Calculated properties

aqueous [Sn(H3SiO4)(OH)5]²⁻, octahedral, singlet, ligand bound by 1 O, protonated at O ×3; ligand, in any protonation state: silicate by B3LYP-D4/C-PCM with no outer waters => Sn–O(ligand) bond length 2.105 Å, min. bond length (Sn-OH) 2.070 Å, maximum Sn–O bond length to a hydroxide ligand 2.118 Å